Calculated properties

amorphous indium-zinc oxide (1:1 In:Zn), O atom (bonded to 4 In; 3.47 Å from the defect) at an O vacancy (charge 0; the missing O was bonded to 3 In; nearest metals In at 1.8 Å, In at 1.9 Å, In at 2.7 Å, Zn at 3.0 Å and Zn at 3.3 Å) by HSE06 on r2SCAN geometries (remark: such values missed their lab check; a learned potential made the glass) → C_Q(¹⁷O) -2.11 MHz
amorphous oxide with a metal composition of In:Ga:Zn = 5:1:6, O atom (bonded to 1 In, 1 Ga and 1 Zn; 3.57 Å from the defect) at interstitial H (charge -1; as H on metal; nearest metals In at 2.1 Å, In at 2.2 Å, In at 2.2 Å, In at 2.9 Å and Zn at 2.9 Å) by HSE06 on r2SCAN geometries (remark: such values missed their lab check; a learned potential made the glass; usually not the lowest form at this charge) → C_Q(¹⁷O) 4.19 MHz
amorphous InGaZnO4, O atom (bonded to 2 In and 1 Ga at 1.80 to 2.10 Å), quenched structure 5, no defects by r2SCAN with semicore states (remark: such values missed their lab check; a learned potential made the glass) → C_Q(¹⁷O) 5.18 MHz
amorphous oxide with a metal composition of In:Ga:Zn = 2:2:1, O atom (bonded to 1 In and 2 Ga; 3.34 Å from the defect) at interstitial H (charge -1; as H on metal; nearest metals Ga at 1.5 Å, Ga at 2.5 Å, In at 2.6 Å, In at 3.0 Å and In at 3.1 Å) by r²SCAN (remark: such values missed their lab check; a learned potential made the glass; usually not the lowest form at this charge; includes a lasting rearrangement of the glass) → C_Q(¹⁷O) 2.63 MHz, η (EFG) 0.82
amorphous oxide with a metal composition of In:Ga:Zn = 2:1:1, O atom (bonded to 2 In, 1 Ga and 1 Zn; 2.83 Å from the defect) at interstitial H (charge -1; as H on metal; nearest metals Zn at 1.6 Å, In at 1.8 Å, In at 3.2 Å, In at 3.4 Å and Ga at 3.5 Å) by LAK on r2SCAN geometries (remark: such values missed their lab check; a learned potential made the glass; usually not the lowest form at this charge; includes a lasting rearrangement of the glass; the sign means little, as η is near 1) → C_Q(¹⁷O) 2.84 MHz
amorphous indium-zinc oxide (5:1 In:Zn), O atom (bonded to 3 In and 1 Zn; 2.95 Å from the defect) at an O vacancy holding two H (charge +2; as one H on metal and a hydroxyl; the missing O was bonded to 3 In; nearest metals In at 2.1 Å, In at 2.1 Å, In at 2.3 Å, In at 3.4 Å and In at 3.6 Å) by HSE06 on r2SCAN geometries (remark: such values missed their lab check; a learned potential made the glass; includes a lasting rearrangement of the glass) → C_Q(¹⁷O) -3.21 MHz
amorphous In-Ga-Zn oxide (In:Ga:Zn = 5:1:3), O atom (bonded to 3 In; 3.02 Å from the defect) at interstitial H (charge -1; as H on metal; nearest metals Zn at 1.7 Å, In at 1.7 Å, Zn at 2.5 Å, In at 3.1 Å and In at 3.3 Å) by HSE06 on r2SCAN geometries (remark: such values missed their lab check; a learned potential made the glass; usually not the lowest form at this charge) → C_Q(¹⁷O) 4.51 MHz
amorphous oxide with a metal composition of In:Ga:Zn = 1:3:6, O atom (neighbours Ga at 1.92 Å (which has 4 O), Zn at 2.02 Å (4 O), Zn at 2.02 Å (4 O), Zn at 2.11 Å (4 O); 2.99 Å from the defect) at interstitial H (charge -1; as H on metal; nearest metals Zn at 1.6 Å, Zn at 1.7 Å, Ga at 2.3 Å, Zn at 2.9 Å and Zn at 3.0 Å) by LAK on r2SCAN geometries (remark: such values missed their lab check; a learned potential made the glass; usually not the lowest form at this charge) → C_Q(¹⁷O) 2.84 MHz, η (EFG) 0.86